At the SOGGA level, Hf3AlN2 (space group Immm) shows a formation energy per atom of -0.97 eV atom⁻¹.
According to MACE-MPA-0 (machine-learned potential), AgCuNiSn2 (space group P3m1) has a formation energy per atom of -0.04 eV atom⁻¹.
According to rSCAN, Co4PdRu3 (space group P-6m2) (remark: not the ground state; doubtful: it includes the strain energy of another functional's geometry) has a formation energy per atom of 0.21 eV atom⁻¹.
At the GGA-PBEsol level, NaAu3MnTe4 (space group P-43m) shows a formation energy per atom of -0.11 eV atom⁻¹.
At the GGA-PBEsol level, Cu5Pt3 (space group I-4m2) shows a formation energy per atom of -0.13 eV atom⁻¹.
According to GGA-PBEsol, Sn2Cr3S8 (space group C2/m) has a formation energy per atom of -0.58 eV atom⁻¹.
According to HSE, Al2BaGa2O7 (space group R32) has a formation energy per atom of -2.44 eV atom⁻¹.
At the TM level, Ca3Ge2O14Sc3Ta (space group P321) (remark: doubtful: it includes the strain energy of another functional's geometry) shows a formation energy per atom of -2.93 eV atom⁻¹.